Q: What does DFT-HSE06 give for TcO3 in Pm-3m?
A: The density is 4.77 g/cm³ and the energy above competing phases is 119 meV/atom.

Task: estimate the DFT-r2SCAN result for tetragonal Al$_{8}$CuPdFe$_{6}$ in P4/mmm.
Answer: bulk modulus 131 GPa

Q: What does DFT-r2SCAN give for Ta2NbO8 in P-1?
A: The bulk modulus is 192 GPa.

Q: What does r²SCAN+DMFT at 600 K give for trigonal Mo$_{5}$V$_{2}$TaLi$_{4}$N$_{12}$ in P321 (double counting: following, bands: r2scan, kelvin: 600)?
A: The magnetic ions' share of the states at the poorer edge of the gap by DMFT, taken as 0 if there is no gap or a wide band sets it is 0.00 %.

Task: estimate the rev-vdW-DF2 result for FeTe2 in P-3m1.
Answer: largest atomic moment 1.52 μB, magnetisation 0.00 T, size of the spin polarisation at Fermi level 0.00 % and lead of parallel spins over the best other order -37 meV per magnetic atom

Task: estimate the r²SCAN+rVV10 result for tetragonal Cu$_{2}$TeS in P$\bar{4}$m2.
Answer: energy of formation -0.18 eV/atom

Q: What does DFT-PBEsol give for tetragonal W$_{4}$Ti$_{3}$B$_{8}$ in P4$_{2}$mc?
A: The shear modulus is 235 GPa and the Young's modulus is 563 GPa.

Task: estimate the r²SCAN+rVV10 result for orthorhombic iridium(IV) sulfide (IrS$_{2}$) in Pnma.
Answer: density 8.52 g/cm³ and cohesive energy 5.11 eV/atom
Measurements on it find a density of 8.43 g/cm³ (orthorhombic) and a cohesive energy of 4.77 eV per atom.